Simulation summary

Compound; Symmetry; Case; Theory; Remark; Result
MnBi (manganese bismuth); #194; (11-20) surface plane, d_slab = 4.2 Å; WC; -; "density of states within about 0.2 eV of the Fermi level 0.657 states/eV per atom; spin polarisation near the Fermi level 3.77 %; largest spin moment on one atom 3.665 μB"
zinc-blende copper(I) chloride; -; (110) surface plane, d_slab = 13.4 Å; PBE+D3(BJ); doubtful: it includes the strain energy of another functional's geometry; surface energy 0.1 J/m²
NiPd; P-3m1; -; EAM (force field); -; elastic constant C44 46.23 GPa
Al3PAs2; #119; -; PBE; -; "hole mass (harmonic mean over directions) 0.267 m_e; shear modulus (Hill average) 42.16 GPa; Young's modulus (Hill average) 105.9 GPa; elastic constant C11 136.8 GPa; elastic constant C12 27.62 GPa"
LiBSiO4; #82; neutral B_Si defect, 35-atom cell, chemical potentials of the pure elements; SevenNet-l3i5 (machine-learned potential); -; formation energy 3.5 eV
AuSn; #63; neutral V_Au defect, biaxially strained by -1.5% in the (11-20) plane, cell of 32 atoms; PBEsol; -; density of states within about 0.4 eV of the Fermi level 0.372 states/eV per atom
Ga4AlN3P2; #160; Si_N defect (next to 1 Al and 3 Ga), 11.1% Si substitution; r2SCAN+D3(BJ); doubtful; density of states within about 0.4 eV of the Fermi level 0.125 states/eV per atom
Fe5Co2PtNi2; #99; Au_Fe defect (next to 4 Co, 4 Fe and 4 Ni), 5% Au substitution; PBEsol; -; "lattice constant a 2.633 Å; lattice constant c 16.73 Å; mean distance from the doped site to its 12 nearest neighbours 2.584 Å; change in volume per atom 1.271 %"
RhNiAs; P4/nmm; neutral H interstitial, 24-atom cell, from the pure elements; PET-OMat-S (machine-learned potential); -; formation energy 1.0 eV
MgAu2TiGe2; R3m; -; PBEsol; -; calculated band gap 0.2 eV
BaCr2As2; I4/mmm; -; SevenNet-0 (machine-learned potential); not the ground state; formation energy -0.5 eV per atom
Na4IrO4; #87; (001) surface plane, d_slab = 9.4 Å; PBE; -; work function 3.2 eV